DFT results

Within LDA, hexagonal chromium diselenide (CrSe2) [#194] (remark: doubtful: it includes the strain energy of another functional's geometry) is found to have an energy relative to the 1T phase of -149.6 meV/atom.

cubic zirconium ditelluride (ZrTe2) [#205] was studied in LDA (remark: doubtful: it includes the strain energy of another functional's geometry), where its energy relative to the 1T phase equals 312.4 meV/atom.

Within MACE-MPA-0 (machine-learned potential), hexagonal tin diselenide (SnSe2) [#194] (remark: doubtful: it includes the strain energy of another functional's geometry) is found to have an energy relative to the 1T phase of 223.7 meV/atom.

Within PBEsol, hexagonal hafnium diselenide (HfSe2) [#194] (remark: doubtful: it includes the strain energy of another functional's geometry) is found to have an energy relative to the 1T phase of 171.3 meV/atom.